Simulation summary

| Formula | Case | Theory | Remark | Result |
|---|---|---|---|---|
| clean Cu(111) | reaction Zr(NMe2)4 → C8H23N4Zr* + H* (by C-H scission; Zr(NMe2)4 = tetrakis(dimethylamido)zirconium) at a full inhibitor layer of butanethiol (bound by BuSH → C4H9S* + ½ H2; 6.1 per nm²), less one molecule per cell,, 1.48 nm² supercell, gas pressure 10 Pa | transition-state theory on optB88-vdW//r2SCAN+rVV10 | not checked against measurements; a product has no bond to the surface, and might desorb; with estimated vibrations | log10 of the net rate per site in s⁻¹, ignoring competing reactions (150 °C) -22.9; log10 of the net rate per site in s⁻¹, ignoring competing reactions (250 °C) -19.4; log10 of the net rate per site in s⁻¹, ignoring competing reactions (350 °C) -16.9 |
| bare NiAl(110) | reaction HfCl4 → HfCl3* + Cl* at a full inhibitor layer of aniline (bound by aniline → C6H6N* + ½ H2; 4.3 per nm²), 0.92 nm² cell, gas at 10 Pa | transition-state theory on r2SCAN+rVV10 | not checked against measurements; the inhibitors move aside, over an unknown barrier; the product can fall back, so it assumes a further step that takes 1 s; the top may be a constrained point on the way into the layer; with estimated vibrations | log10 of the net rate per site in s⁻¹, ignoring competing reactions (150 °C) -18.1; log10 of the net rate per site in s⁻¹, ignoring competing reactions (250 °C) -17.0; log10 of the net rate per site in s⁻¹, ignoring competing reactions (350 °C) -16.3 |
| a-Al2O3 slab with 7.2 surface OH per nm² | reaction HfCp(OMe)3 → Hf(C5H5)(OMe)2* + OMe* (HfCp(OMe)3 = (cyclopentadienyl)trimethoxohafnium), 1.11 nm² supercell, gas pressure 10 Pa | transition-state theory on optB88-vdW//r2SCAN+rVV10 | r2SCAN+rVV10 missed its lab check on sticking probabilities; a lower path may exist; crowded by its periodic images; one patch of a glass that a learned potential made; the product can fall back, so it assumes a further step that takes 1 s; the slab has a lower form; with estimated vibrations | log10 of the net rate per site in s⁻¹, ignoring competing reactions (150 °C) -4.0; log10 of the net rate per site in s⁻¹, ignoring competing reactions (250 °C) -4.1; log10 of the net rate per site in s⁻¹, ignoring competing reactions (350 °C) -6.5; log10 of the net rate per site in s⁻¹, ignoring competing reactions (450 °C) -8.2 |
| clean Mo(110) | reaction MoO2Cl2 → MoOCl2* + O* at a full inhibitor layer of CF3COOH (bound by CF3COOH → C2OF3* + O* + ½ H2; 3.9 per nm²), 1.54 nm² supercell, gas pressure 10 Pa | transition-state theory on rev-vdW-DF2//r2SCAN+rVV10 | not checked against measurements; its electronic state is in doubt; the product can fall back, so it assumes a further step that takes 1 s; with estimated vibrations | log10 of the net rate per site in s⁻¹, ignoring competing reactions (250 °C) -3.7; log10 of the net rate per site in s⁻¹, ignoring competing reactions (400 °C) -6.1; log10 of the net rate per site in s⁻¹, ignoring competing reactions (550 °C) -7.5 |
| methylated a-SiO2 slab modeling SiOCH, bearing 2.8 Si-CH3 groups and 1.4 OH groups per nm² | reaction O-H* + HfCl4 → O-HfCl3* + HCl at a full inhibitor layer of (dimethylamino)trimethylsilane (bound by SiMe3(NMe2) + H* → SiC3H9* + C2H7N; 0.7 per nm²), 1.45 nm² supercell, gas pressure 10 Pa | transition-state theory on r2SCAN+rVV10 | not checked against measurements; one patch of a glass that a learned potential made; the slab may have a lower form; with estimated vibrations | log10 of the net rate per site in s⁻¹, ignoring competing reactions (150 °C) -2.1; log10 of the net rate per site in s⁻¹, ignoring competing reactions (250 °C) -1.7; log10 of the net rate per site in s⁻¹, ignoring competing reactions (350 °C) -1.4 |
| amorphous HfO2 with 6.7 OH per nm² | reaction [C5H13O2Si]* + Ru(tmm)(CO)3 → [C5H13O2Si]Ru(tmm)(CO)2* + CO (Ru(tmm)(CO)3 = tricarbonyl(trimethylenemethane)ruthenium) at a full inhibitor layer of trimethoxy(propyl)silane (bound by Si(nPr)(OMe)3 + H* → SiC5H13O2* + CH4O; 2.5 per nm²), 1.19 nm² cell, gas at 10 Pa | transition-state theory on HSE06-D3(BJ)//r2SCAN+rVV10 | not checked against measurements; one patch of a glass that a learned potential made; with estimated vibrations | log10 of the net rate per site in s⁻¹, ignoring competing reactions (150 °C) -17.6; log10 of the net rate per site in s⁻¹, ignoring competing reactions (250 °C) -14.3; log10 of the net rate per site in s⁻¹, ignoring competing reactions (350 °C) -12.1 |
| amorphous TiO2 with 4.1 OH per nm² | reaction [C5H7O2]* + MoCl5 → Cl* + [C5H7O2]MoCl4* at a full inhibitor layer of acetylacetone (enol) (bound by Hacac + OH* → C5H7O2* + H2O; 2.0 per nm²), 1.46 nm² cell, gas at 10 Pa | transition-state theory on HSE06-D3(BJ)//r2SCAN+rVV10 | not checked against measurements; from a constrained structure, not a true saddle; in the adsorbed product the ligand only bridges to the surface; one patch of a glass that a learned potential made; the constraint may raise the top; the product can fall back, so it assumes a further step that takes 1 s; with estimated vibrations | log10 of the net rate per site in s⁻¹, ignoring competing reactions (250 °C) -2.9; log10 of the net rate per site in s⁻¹, ignoring competing reactions (400 °C) -5.4; log10 of the net rate per site in s⁻¹, ignoring competing reactions (550 °C) -7.0 |
| amorphous Si3N4 with 4.3 NH2 and 4.3 NH per 100 Å² of surface | reaction NH2* + aniline → NHPh* + NH3, 1.16 nm² supercell, gas pressure 10 Pa | transition-state theory on r2SCAN+rVV10 | this method missed its lab check on sticking probabilities; its edge-sharing tetrahedra may be unusually reactive; one patch of a glass that a learned potential made; the adsorbed and transition states count from slightly different forms of the surface; the slab has a lower form; with estimated vibrations | log10 of the net rate per site in s⁻¹, ignoring competing reactions (150 °C) -13.2; log10 of the net rate per site in s⁻¹, ignoring competing reactions (250 °C) -11.0; log10 of the net rate per site in s⁻¹, ignoring competing reactions (350 °C) -9.4; log10 of the net rate per site in s⁻¹, ignoring competing reactions (450 °C) -8.3 |
| clean W(110) | reaction HfCl4 → HfCl3* + Cl* at a full inhibitor layer of isopropanol (bound by iPrOH → C3H7O* + ½ H2; 4.0 per nm²), 1.48 nm² supercell, gas pressure 10 Pa | transition-state theory on rev-vdW-DF2//r2SCAN+rVV10 | not checked against measurements; from a constrained structure, not a true saddle; the inhibitors move aside, over an unknown barrier; the product can fall back, so it assumes a further step that takes 1 s; the top may be a constrained point on the way into the layer; with estimated vibrations | log10 of the net rate per site in s⁻¹, ignoring competing reactions (150 °C) -10.5; log10 of the net rate per site in s⁻¹, ignoring competing reactions (250 °C) -8.6; log10 of the net rate per site in s⁻¹, ignoring competing reactions (350 °C) -8.6 |
| clean Ru(0001) | reaction HfCl4 → HfCl3* + Cl* at a full inhibitor layer of butanethiol (bound by BuSH → C4H9S* + ½ H2; 5.7 per nm²), 1.57 nm² supercell, gas pressure 10 Pa | transition-state theory on r2SCAN+rVV10 | not checked against measurements; from a constrained structure, not a true saddle; the inhibitors move aside, over an unknown barrier; the product can fall back, so it assumes a further step that takes 1 s; the top may be a constrained point on the way into the layer; with estimated vibrations | log10 of the net rate per site in s⁻¹, ignoring competing reactions (150 °C) -23.7; log10 of the net rate per site in s⁻¹, ignoring competing reactions (250 °C) -21.7; log10 of the net rate per site in s⁻¹, ignoring competing reactions (350 °C) -20.3 |
| Si(100)-(2×1):Cl with one Cl per dimer atom | reaction Cl* + PH2(tBu) → PH(tBu)* + HCl (PH2(tBu) = (tert-butyl)phosphine), 1.18 nm² supercell, gas pressure 10 Pa | transition-state theory on rev-vdW-DF2//r2SCAN+rVV10 | this method missed its lab check on sticking probabilities; a higher saddle may lie on the way; the saddle may be that of another motion | log10 of the net rate per site in s⁻¹, ignoring competing reactions (150 °C) -11.6; log10 of the net rate per site in s⁻¹, ignoring competing reactions (250 °C) -9.7; log10 of the net rate per site in s⁻¹, ignoring competing reactions (350 °C) -8.4; log10 of the net rate per site in s⁻¹, ignoring competing reactions (450 °C) -7.4 |
| AlN(0001) with θ(NH2) = 0.75 and θ(NH3) = 0.25 per top-layer Al atom | reaction Hacac → C5H7O2* + H* (Hacac = acetylacetone (enol)), 1.00 nm² supercell, gas pressure 10 Pa | transition-state theory on ωB97M-V//r2SCAN+rVV10 | r2SCAN+rVV10 missed its lab check on sticking probabilities; from a constrained structure, not a true saddle; the polar slab has an unscreened field; the product can fall back, so it assumes a further step that takes 1 s; with estimated vibrations | log10 of the net rate per site in s⁻¹, ignoring competing reactions (150 °C) -7.3; log10 of the net rate per site in s⁻¹, ignoring competing reactions (250 °C) -8.4; log10 of the net rate per site in s⁻¹, ignoring competing reactions (350 °C) -9.1; log10 of the net rate per site in s⁻¹, ignoring competing reactions (450 °C) -9.6 |
| hydroxylated monoclinic ZrO2(-111), with 4.5 bridging OH per nm² | reaction [C2H3O2]* + MoO2Cl2 → Cl* + [C2H3O2]MoO2Cl* at a full inhibitor layer of acetic acid (bound by AcOH + OH* → C2H3O2* + H2O; 4.5 per nm²), less one molecule per cell,, 1.33 nm² cell, gas at 10 Pa | transition-state theory on HSE06-D3(BJ)//r2SCAN+rVV10 | not checked against measurements; from a constrained structure, not a true saddle; in the adsorbed product the ligand only bridges to the surface; the constraint may raise the top; the product can fall back, so it assumes a further step that takes 1 s; with estimated vibrations | log10 of the net rate per site in s⁻¹, ignoring competing reactions (250 °C) -13.0; log10 of the net rate per site in s⁻¹, ignoring competing reactions (400 °C) -10.1; log10 of the net rate per site in s⁻¹, ignoring competing reactions (550 °C) -9.9 |
| pristine TiN(100) | reaction C4H12NSi* + H2 → C4H13NSi + H* at a full inhibitor layer of bis(dimethylamino)dimethylsilane (bound by SiMe2(NMe2)2 → SiC4H12N* + C2H6N*; 1.1 per nm²), 1.78 nm² supercell, gas pressure 10 Pa | transition-state theory on optB88-vdW//r2SCAN+rVV10 | r2SCAN+rVV10 missed its lab check on layers' densities and losses; its electronic state is in doubt; other bonds change too | log10 of the net rate per site in s⁻¹, ignoring competing reactions (150 °C) -24.7; log10 of the net rate per site in s⁻¹, ignoring competing reactions (250 °C) -19.4; log10 of the net rate per site in s⁻¹, ignoring competing reactions (350 °C) -15.8; log10 of the net rate per site in s⁻¹, ignoring competing reactions (450 °C) -13.2 |
| Cu2O(100) with 5.6 bridging OH/nm² (model of native copper oxide) | reaction [C2H5O]* + Hf(NMe2)4 → NMe2* + [C2H5O]Hf(NMe2)3 (Hf(NMe2)4 = tetrakis(dimethylamido)hafnium) at a full inhibitor layer of ethanol (bound by EtOH + OH* → C2H5O* + H2O; 5.6 per nm²), 1.43 nm² supercell, gas pressure 10 Pa | transition-state theory on HSE06-D3(BJ)//r2SCAN+rVV10 | not checked against measurements; a higher saddle may lie on the way; from a constrained structure, not a true saddle; in the adsorbed product the ligand only bridges to the surface; with estimated vibrations | log10 of the net rate per site in s⁻¹, ignoring competing reactions (150 °C) -27.8; log10 of the net rate per site in s⁻¹, ignoring competing reactions (250 °C) -23.5; log10 of the net rate per site in s⁻¹, ignoring competing reactions (350 °C) -20.6 |
| clean Rh(111) | reaction HfCl4 → HfCl3* + Cl*, 0.99 nm² supercell, gas pressure 10 Pa | transition-state theory on optB88-vdW//r2SCAN+rVV10 | r2SCAN+rVV10 missed its lab check on sticking probabilities; its electronic state is in doubt; r2SCAN+rVV10's magnetism here may be an artefact; the product can fall back, so it assumes a further step that takes 1 s | log10 of the net rate per site in s⁻¹, ignoring competing reactions (150 °C) -1.2; log10 of the net rate per site in s⁻¹, ignoring competing reactions (250 °C) -0.9; log10 of the net rate per site in s⁻¹, ignoring competing reactions (350 °C) -0.7; log10 of the net rate per site in s⁻¹, ignoring competing reactions (450 °C) -0.6 |